{"formula": "monoclinic HfO2", "sg": "P21/c", "case": "(C_O–H_i) defect complex, 3-fold Hf-coordinated O site, mean distance 2.08 Å, total magnetic moment 0 μB for q = +3 and 1 μB for q = +2, metastable configuration for q = +3", "xc": "r2SCAN", "remark": "it has rearranged away from the named sites; one charge is never the lowest (negative U)", "mass-weighted lattice relaxation ΔQ between the +3 and +2 charge states [amu^½ Å]": 5.63, "max. atomic displacement, +3/+2 [angstrom]": 0.77}
{"formula": "4H-SiC", "sg": "P63mc", "case": "Ga on Si's site next to a vacancy of C, on the hexagonal site of Si and the quasi-cubic site of C, net spin 1 μB at charge 0 and 0 μB at charge -1, in a metastable form at charge 0", "xc": "HSE06", "mass-weighted lattice relaxation ΔQ between the 0 and -1 charge states [amu^½ Å]": 2.14, "max. atomic displacement, 0/-1 [angstrom]": 0.17}
{"formula": "InGaZnO4", "sg": "P2/m", "case": "S_O center, with an ordered cation distribution, O site with local environment 2 Ga + 2 Zn, mean neighbour distance 2.03 Å, net spin moment 1 μB when the charge is +1 and 0 μB when it is 0, in a metastable geometry when it is 0", "xc": "DD-r2SCAN", "remark": "one charge is never the lowest (negative U)", "mass-weighted lattice relaxation ΔQ between the +1 and 0 charge states [amu^½ Å]": 2.58, "max. atomic displacement, +1/0 [angstrom]": 0.21}
{"formula": "β-Si3N4", "sg": "P63/m", "case": "Si on N's site next to a vacancy of N, on the N site with 3 Si neighbours at a mean 1.73 Å and the N site with 3 Si neighbours at a mean 1.74 Å, net spin 1 μB at charge +3 and 0 μB at charge +2", "xc": "HSE06", "remark": "the pair isn't bound at some charges", "mass-weighted lattice relaxation ΔQ between the +3 and +2 charge states [amu^½ Å]": 1.22, "max. atomic displacement, +3/+2 [angstrom]": 0.13}
{"formula": "α-quartz SiO2", "case": "C_O center, net spin moment: 2 μB for charge 0, 1 μB for charge -1", "xc": "HSE06", "mass-weighted lattice relaxation ΔQ between the 0 and -1 charge states [amu^½ Å]": 2.21, "max. atomic displacement, 0/-1 [angstrom]": 0.32}
{"formula": "wurtzite GaN", "case": "Cu_Ga center, net spin moment: 1 μB for charge -1, 0 μB for charge -2", "xc": "HISS", "mass-weighted lattice relaxation ΔQ between the -1 and -2 charge states [amu^½ Å]": 1.00, "max. atomic displacement, -1/-2 [angstrom]": 0.14}
{"formula": "diamond cubic Si", "sg": "Fd-3m", "case": "(Ge_Si–Vac_Si) defect complex, N↑ − N↓ equivalent to 1 μB at q = -1 and 0 μB at q = -2, higher-lying local minimum at q = -1", "xc": "HSE06", "mass-weighted lattice relaxation ΔQ between the -1 and -2 charge states [amu^½ Å]": 6.12, "max. atomic displacement, -1/-2 [angstrom]": 0.73}
{"formula": "monoclinic Ga2O3", "case": "Vac_Ga center, 4-coordinate Ga site, mean Ga–O bond length 1.84 Å, spin-only moments 2 μB (charge +1) and 1 μB (charge 0)", "xc": "r2SCAN", "remark": "the same atoms are lower as another defect; one charge is never the lowest (negative U); the spin is unsure", "mass-weighted lattice relaxation ΔQ between the +1 and 0 charge states [amu^½ Å]": 2.96, "max. atomic displacement, +1/0 [angstrom]": 0.27}